Simulation summary

We ran PBEsol ΔSCF on r2SCAN+rVV10 geometries on a Ti atom (in Cl3H5HfN3Ti; bonded to 2 N and 3 Cl, and to N of the surface) of the adsorbed product of the step Hf-N-H* + TiCl4 → Hf-N-TiCl3* + HCl (earlier: HfCl4 binds at N-H and loses Cl as HCl, then NH3 replaces the grafted group's Cl with NH2, releasing HCl (three times)) on β-Si$_3$N$_4$ (0001) facet functionalized with NH$_2$ at 6.0/nm² and NH at 6.0/nm² (adsorbed at an areal density of 0.67/nm²) (remark: its lab check passed, but had no case like this; its calibration, in a metal, may not carry over; the product may have lower forms; less sure, as electrons probably drifted into a level that the hole pulls down; less sure for a transition metal in a compound) and found that its core-level Ti 2p3/2 binding energy (from the vacuum level of the adsorbate-free surface, calibrated to one measured line) is 460.27 eV.
When a W atom (bonded to 6 C) of intact adsorbed W(CO)6 on bare TiO$_2$ anatase (101) surface (adsorbed at an areal density of 0.86/nm²) is calculated with HSE06 ΔSCF on r2SCAN+rVV10 geometries (remark: its lab check passed, but had no case like this; its calibration, in a metal, may not carry over; less sure for a transition metal in a compound), the core-level W 4f7/2 binding energy (from the vacuum level of the adsorbate-free surface, calibrated to one measured line) is 37.63 eV.
When a Ga vacancy near the interface of Si$_3$N$_4$ on the polar faces of Al$_{0.25}$Ga$_{0.75}$N (interface 1 (Si$_3$N$_4$ against metal-polar (0001) Al$_{0.25}$Ga$_{0.75}$N), 0.7 Å into Al$_{0.25}$Ga$_{0.75}$N, bonded to 4 N) is calculated with HSE (remark: one site in one model; shallow levels aren't counted; includes a wider rearrangement of the stack), the stable charge with the Fermi level at the VBM of Al0.25Ga0.75N is 4 e and the stable charge with the Fermi level at the CBM of Al0.25Ga0.75N is -3 e.
When the post-reactive complex for W(CH$_3$)F$_5$ + Al(CH$_3$)$_3$ → W(CH$_3$)$_2$F$_4$ + Al(CH$_3$)$_2$F (ligand exchange, gas phase) (singlet spin state) is calculated with ωB97X-D3(BJ), the Al-F distance (bond that the reaction forms) is 1.82 Å and the Al-F Mayer bond order (bond that the reaction forms) is 0.57.
We ran PBEsol ΔSCF on r2SCAN+rVV10 geometries on a C atom (in CHF2; bonded to H and 2 F, and to C of the surface) of reacted CF2 (turned into CHF2 (with H from the slab, on C)) on α-cristobalite SiO$_2$(101) surface with 4.9 Si-CH$_3$ groups per nm² (adsorbed at an areal density of 0.61/nm²) (remark: its lab check passed, but had no case like this; other products may be lower) and found that its core-level C 1s binding energy (from the vacuum level of the adsorbate-free surface, calibrated to one measured line) is 294.44 eV.
When an ordered monolayer of the carboxylic acid C7H6O2 (R-COOH → RCOO* + H*, R = phenyl, H* on a surface anion) on bare MgO(100) (3.79 molecules per nm², 2 per cell) is calculated with BEEF-vdW on rev-vdW-DF2 geometries (remark: this kind of calculation missed its lab check; such changes were mostly too negative), the change in work function on coating (the step in the vacuum level, with no band bending) is 0.42 eV.
We ran PBEsol on r2SCAN geometries on Ge replacing C in hexagonal Ti$_3$SiC$_2$ (titanium silicon carbide) [P6$_3$/mmc] (remark: not checked against measurements) and found that its solution energy (against bulk Ge and diamond) is 3.75 eV.
We ran LAK on r2SCAN geometries on an O atom (bonded to 4 Zn; 3.32 Å from the defect) at interstitial H (charge -1; as H on metal; nearest metals Zn at 1.6 Å, Zn at 1.8 Å, Ga at 2.5 Å, Zn at 3.1 Å and In at 3.2 Å) in amorphous In-Ga-Zn oxide (In:Ga:Zn = 1:3:6) (remark: such values missed their lab check; a learned potential made the glass; usually not the lowest form at this charge) and found that its quadrupole coupling C_Q of ¹⁷O is 2.67 MHz.